{"compound": "Pb5Se4Te", "space_group": "R3m, #160", "method": "hybrid DFT (HSE06)", "computed minimum direct band gap [eV]": 1.728, "harmonic mean of the directional hole effective masses [m_e]": 0.560}
{"compound": "Cs2Se", "space_group": "Fdd2, #43", "measured": "Cs2Se (phase not stated): density 4.39 g/cm³ (pycnometric)", "method": "DFT (r2SCAN)", "cell length a [Å]": 10.77, "cell parameter along the b axis [Å]": 19.53, "c-axis length [Å]": 5.506, "ρ_calc [g/cm3]": 3.956, "avg. NN distance r_NN [Å]": 3.526}
{"compound": "CaPd2Pb", "space_group": "Immm", "method": "HISS", "density of states within about 0.4 eV of the Fermi energy [states/eV per atom]": 0.372}
{"compound": "Cd2HgMgSe4", "space_group": "Pmm2", "method": "DFT (PBEsol)", "remark": "doubtful", "harmonic mean of the directional hole effective masses [m_e]": 0.158}
{"compound": "H5InK2", "space_group": "P4/mmm, #123", "method": "BLYP", "remark": "doubtful: it includes the strain energy of another functional's geometry", "heat of formation [eV atom⁻¹]": -0.04}
{"compound": "CrCuO6Sc2", "space_group": "C2/m, #12", "method": "DFT (r2SCAN)", "heat of formation [eV atom⁻¹]": -2.61}
{"compound": "BeCu2S3SeSn", "space_group": "P1, #1", "system": "at 10 gigapascals", "method": "DFT (PBEsol)", "V/N [Å3/atom]": 16.9}
{"compound": "GeO6Pt2", "space_group": "C2/m, #12", "method": "ωB97X", "computed minimum direct band gap [eV]": 8.840}